Co on Ta's site in HoTaO4 (space group C2/c) was studied in r2SCAN with HSE06 band edges, where its unpaired electrons (charge +2) equals 4.
Interstitial Cu in Hf$_{2}$CN$_{4}$ (space group P$\bar{3}$m1) was studied in r2SCAN with HSE06 band edges, where its unpaired electrons (charge +3) equals 2, its unpaired electrons (charge +1) equals 0.00 and its unpaired electrons (charge -1) equals 0.00.
Ti-site Al in Ti$_{6}$Li$_{2}$O$_{13}$ (space group C2/m) (site 4i at 0.23 0 0.77) was studied in r2SCAN with HSE06 band edges (remark: further charges may be stable), where its unpaired electrons (charge -1) equals 0.00.
Within r2SCAN with HSE06 band edges, Cu on Mg's site in beta-Mg2P2O7 (space group C2/m) is found to have a unpaired electrons (charge +1) of 2.
The Nb vacancy in tetragonal NbYO$_{4}$ was studied in r2SCAN with HSE06 band edges, where its unpaired electrons (charge +3) equals 2.
Within r2SCAN with HSE06 band edges, a Zr antisite on the Sr site in SrZrP$_{2}$O$_{8}$ (space group P$\bar{1}$) (remark: further charges may be stable) is found to have a unpaired electrons (charge 0) of 2.